DFT results

When orthorhombic La2LuGa4AlO12 (Ibca) is calculated with r2SCAN meta-GGA, the ρ is 6.53 g/cm³, the formation energy with respect to competing phases is 30 meV per atom and the cohesion energy is 5.96 eV per atom. We ran DFT (PBEsol) on orthorhombic Ba2PtAu2 (Cmcm) and found that its ρ is 10.13 g/cm³, its formation energy with respect to competing phases is 53 meV per atom and its electronic DOS g(EF) is 0.34 per eV per atom. We ran r2SCAN meta-GGA on orthorhombic LaNb2O6 (Pmma) and found that its ρ is 5.60 g/cm³, its formation energy with respect to competing phases is 28 meV per atom, its cohesion energy is 6.95 eV per atom and its electronic DOS g(EF) is 0.32 per eV per atom. We ran r²SCAN+D4 on monoclinic Ge3MoTe3O2F16 (C2) and found that its ρ is 4.53 g/cm³ and its formation energy with respect to competing phases is -1 meV per atom. When rhombohedral Zn12TiS13 (R3) is calculated with HSE06 hybrid DFT, the ρ is 3.94 g/cm³ and the formation energy with respect to competing phases is 38 meV per atom. We ran r2SCAN meta-GGA on orthorhombic InAlCl4 (P2_12_12_1) and found that its ρ is 2.54 g/cm³, its formation energy with respect to competing phases is -40 meV per atom and its cohesion energy is 3.43 eV per atom. When orthorhombic Zr5CSb3 (Pnma) is calculated with r2SCAN meta-GGA, the ρ is 7.04 g/cm³, the formation energy with respect to competing phases is 193 meV per atom, the cohesion energy is 5.54 eV per atom and the electronic DOS g(EF) is 0.39 per eV per atom. When monoclinic Cs8USn7I8O48 (C2) is calculated with r2SCAN meta-GGA, the ρ is 4.79 g/cm³, the formation energy with respect to competing phases is 71 meV per atom and the cohesion energy is 3.73 eV per atom.